Computed values

Compound & System & Functional & Remark & Result \\
\hline
tetragonal (P42/nmc) Hf0.5Zr0.5O2 with Y on 6.25% of the cation sites and compensating vacancies on 1.56% of the O sites & clamped to the polar phase's (001) plane at +2% biaxial strain, in its own lowest orientation, one quasi-random Hf15Zr15Y2O63 cell & r2SCAN+rVV10 & the tetragonal cell is distorted, and is tetragonal only on average & unit-cell volume per cation site 35.22 Å^3; σ$_{∥}$ (mean in-plane stress, tensile positive) 0.1 GPa \\
HfO$_{2}$:Pb (Pca2₁, 9.38% cation-site substitution, 4.69% of O sites vacant for charge balance) & stress-free, one quasi-random Hf29Pb3O61 cell, uniform polarization reversal with oxygen crossing the cation planes, through Pbcm & r2SCAN+rVV10 & - & transition-state cell volume normalized per cation site 33.05 Å^3; calculated energy band gap (at the transition state) 3.3 eV \\
antipolar Pbca phase of Hf$_{0.5}$Zr$_{0.5}$O$_{2}$ with 12.5% of the cations replaced by Gd, another 6.25% by Ti and 3.12% of the O atoms removed for charge compensation & stress-free, one quasi-random Hf13Zr13Gd4Ti2O62 cell & r2SCAN+rVV10 & - & unit-cell volume per cation site 34.03 Å^3 \\
Ti-doped wurtzite Al$_{0.67}$Sc$_{0.33}$N with Ti on 18.8% of cation sites and charge-compensating vacancies on 6.25% of cation sites & stress-free, one quasi-random Al20Sc16Ti9N48 cell & r2SCAN+rVV10 & - & unit-cell volume per cation site 22.75 Å^3; lattice constant ratio (c/a) 1.301; ⟨u⟩ 0.4656 \\
ZrO$_{2}$:Ba (Pca2₁, 3.12% cation-site substitution, 1.56% of O sites vacant for charge balance) & clamped to the polar phase's (111) plane at +3% biaxial strain, in its own lowest orientation, one quasi-random Zr31BaO63 cell & r2SCAN+rVV10 & - & unit-cell volume per cation site 35.37 Å^3; σ$_{∥}$ (mean in-plane stress, tensile positive) 7.6 GPa \\
AlN (wurtzite), Ca content 12.5% and Ge content 12.5% of cation sites & stress-free, one quasi-random Al36Ca6Ge6N48 cell, lowest unconstrained path found for polarization reversal in 48 formula units & r2SCAN+rVV10 & - & transition-state cell volume normalized per cation site 22.79 Å^3; c/a (TS) 1.623; calculated energy band gap (at the transition state) 2.5 eV \\
ZrO$_{2}$:Sr (Pca2₁, 3.12% cation-site substitution, 1.56% of O sites vacant for charge balance) & (001) film at +3% biaxial strain, one quasi-random Zr31SrO63 cell & r2SCAN+rVV10 & - & unit-cell volume per cation site 35.65 Å^3; ⟨δ$_{polar}$⟩ of the anions from fluorite sites 0.232 Å; σ$_{∥}$ (mean in-plane stress, tensile positive) 10.2 GPa \\
La/Ta co-substituted Pca2₁ Hf$_{0.5}$Zr$_{0.5}$O$_{2}$ (La on 3.12% of cation sites, Ta on 3.12% of cation sites) & stress-free, one quasi-random Hf15Zr15LaTaO64 cell, lowest unconstrained path found for polarization reversal in 32 formula units & r2SCAN+rVV10 & - & transition-state cell volume normalized per cation site 33.82 Å^3; calculated energy band gap (at the transition state) 4.4 eV \\
ZrO$_{2}$:Gd (Pca2₁, 6.25% cation-site substitution, 1.56% of O sites vacant for charge balance) & (111) film at +1% biaxial strain, one quasi-random Zr30Gd2O63 cell, uniform polarization reversal through the tetragonal structure & r2SCAN+rVV10 & the tetragonal structure is distorted; 4f levels left out & transition-state cell volume normalized per cation site 34.67 Å^3; calculated energy band gap (at the transition state) 4.2 eV \\
wurtzite AlN with Lu on 8.33% of the cation sites & stress-free, one quasi-random Al44Lu4N48 cell, uniform polarization reversal through the layered hexagonal structure & r2SCAN+rVV10 & - & transition-state cell volume normalized per cation site 20.48 Å^3; c/a (TS) 1.291; calculated energy band gap (at the transition state) 3.5 eV \\
Pca2_1 ZrO$_{2}$:(Al,Gd) with 3.12% Al and 3.12% Gd on the cation sublattice and 1.56% charge-compensating V_O on the O sublattice & stress-free, one quasi-random Zr30AlGdO63 cell, uniform polarization reversal through the tetragonal structure & r2SCAN+rVV10 & 4f levels left out & transition-state cell volume normalized per cation site 34.11 Å^3; calculated energy band gap (at the transition state) 4.3 eV \\
layered hexagonal (held flat) GaN with Sc on 33.3% of the cation sites, with the dopants filling whole columns along c & stress-free, Ga32Sc16N48 cell & r2SCAN+rVV10 & - & unit-cell volume per cation site 23.41 Å^3; lattice constant ratio (c/a) 1.314 \\
wurtzite AlN with In on 8.33% of the cation sites, with the dopants filling adjacent basal planes in turn & stress-free, Al44In4N48 cell & r2SCAN+rVV10 & - & unit-cell volume per cation site 21.50 Å^3; lattice constant ratio (c/a) 1.608; ⟨u⟩ 0.3803 \\
La-substituted wurtzite Al$_{0.67}$Sc$_{0.33}$N (16.7% cation-site substitution) & stress-free, one quasi-random Al24Sc16La8N48 cell, uniform polarization reversal through the layered hexagonal structure & r2SCAN+rVV10 & - & transition-state cell volume normalized per cation site 25.52 Å^3; c/a (TS) 1.248; calculated energy band gap (at the transition state) 1.5 eV \\
sphalerite-type Ga$_{0.75}$Sc$_{0.25}$N with Lu occupying 8.33% of the cation sublattice & stress-free, one quasi-random Ga32Sc12Lu4N48 cell & r2SCAN+rVV10 & - & unit-cell volume per cation site 24.87 Å^3 \\
non-polar orthorhombic (Pbcn) HfO2 with Al on 12.5% of the cation sites and compensating vacancies on 3.12% of the O sites, with the dopants clustered on neighbouring sites & stress-free, Hf28Al4O62 cell & r2SCAN+rVV10 & - & unit-cell volume per cation site 35.13 Å^3 \\